Simulation summary

Formula; Space group; Case; Functional; Remark; Result
Sc₄Ga₂O(100) surface; #139; film thickness 4.2 Å; r2SCAN+D3(BJ)-ATM; -; CBM depth below vacuum 2.89 eV
stannite Cu₂HgSnSe₄; -; niobium-on-tin substitution (Nb_Sn), sublattice concentration 1/4; r2SCAN+rVV10; doubtful: the moment doesn't fit the electron count, so bands are partly filled on this k-mesh; "total magnetic moment per cell 0.556 μB; maximum spin magnetic moment on a single atom 0.359 μB"
hexagonal Ta₂N; #162; scandium-on-tantalum substitution (Sc_Ta), sublattice concentration 1/18; r2SCAN+rVV10; -; substitution energy -0.91 eV
Ba₅Ga₅Sn; #187; mercury-on-gallium substitution (Hg_Ga) (3-fold site), sublattice concentration 1/20; DFT-PBEsol; -; substitution energy -0.02 eV